a-InGaZnO₄ obtained at a quenching rate of 3 K ps⁻¹, Ga atom (with a share of the trapped electrons; neighbours O at 1.86, 1.91 and 1.93 Å; nearest metal Zn at 2.54 Å; 1.45 Å from the defect) at an O vacancy (charge 0; the missing O was bonded to 1 In, 1 Ga and 2 Zn; nearest metals Ga at 1.5 Å, Zn at 1.5 Å, In at 2.2 Å, Zn at 2.5 Å and Zn at 3.6 Å) by LAK on r2SCAN geometries (remark: such values missed their lab check; a learned potential made the glass; the sign means little, as η is near 1) → quadrupole coupling C_Q of ⁷¹Ga -22.3 MHz, field-gradient asymmetry η 0.89